First-principles data

Formula & Space group & Case & Method & Result \\
\hline
C$_8$H$_6$N$_2$O$_2$ & P$\bar{1}$, No. 2 & - & r2SCAN+rVV10 & m$_e$* 4.40 m0 \\
GdCoSi$_2$ & Cmcm, No. 63 & 155Gd Mössbauer spectrum & r2SCAN meta-GGA & Gd Mössbauer isomer shift with respect to a source in SmPd$_3$ 0.53 mm/s; quadrupole coupling eQV_zz at the Gd site 2.93 mm/s; V$_{zz}$ at the Gd nucleus 6.66 ×10²¹ V/m²; η$_Q$(Gd) 0.31 \\
BiHg$_4$Se$_2$Cl$_5$ & P2$_1$/c, No. 14 & - & r2SCAN+rVV10 & electron effective mass along c 0.24 m0; electron effective mass m$_e$* along the b direction 0.64 m0; effective electron mass along a* 1.9 m0 \\
Au$_3$InSn & Pmmn, No. 59 & - & r2SCAN meta-GGA & Au 5d projected DOS at the Fermi level (states/eV per Au atom) 0.10; In 5s projected DOS at the Fermi level (states/eV per In atom) 0.16; In 5p projected DOS at the Fermi level (states/eV per In atom) 0.37; Sn 5s projected DOS at the Fermi level (states/eV per Sn atom) 0.087; Sn 5p projected DOS at the Fermi level (states/eV per Sn atom) 0.54 \\